Simulation summary

According to PBE0-D3(BJ)//ωB97X-D3(BJ), the removal of one oxygen atom from an isolated Ti(O)H2 molecule to leave TiH2 (remark: not checked against measurements) has a D_0 of 6.71 eV.
At the transition-state theory on rev-vdW-DF2//r2SCAN+rVV10 level, the reaction [C6H4N3]H* + Hf(NMe2)4 → [C6H4N3]Hf(NMe2)3* + HNMe2 (Hf(NMe2)4 = tetrakis(dimethylamido)hafnium) at a full inhibitor layer of benzotriazole (bound by benzotriazole → C6H5N3*; 2.0 per nm²) on pristine W(110) (1.48 nm² surface unit cell, gas-phase pressure of 10 Pa) (remark: not checked against measurements; with estimated vibrations) shows an Arrhenius activation energy referenced to the adsorbed state at 250 °C of 0.16 eV, a log10 of the rate constant from the adsorbed state in s⁻¹ at 250 °C of 7.0, a log kb (base 10, backward reaction, s⁻¹) at 250 °C of 5.7, an Arrhenius activation energy of the gaseous product's desorption step, 250 °C of 0.65 eV, a lg(k_des/s⁻¹) for gaseous product desorption, T = 250 °C of 12.0 and a log10 of the reactive uptake coefficient at 250 °C of -4.1.
At the r2SCAN+rVV10 level, the reaction OH* + AcOH → OAc* + H2O (AcOH = acetic acid) on amorphous HfO2 with 6.7 OH per nm² (1.19 nm² cell) (remark: one patch of a glass that a learned potential made) shows a Bader net atomic charge of the reacting H at the saddle point of 0.64 e.
According to ωB97M-V//PBE0-D3(BJ), the gas-phase reaction Pt(CO)3(PMe3) → Pt(CO)3 + PMe3 (remark: not checked against measurements) has a BDE_298 of 106.9 kJ/mol, a reaction free energy at 298 K and 1 bar of 58 kJ/mol, a reaction free energy at 500 K and 1 bar of 22 kJ/mol and a reaction free energy at 700 K and 1 bar of -14 kJ/mol.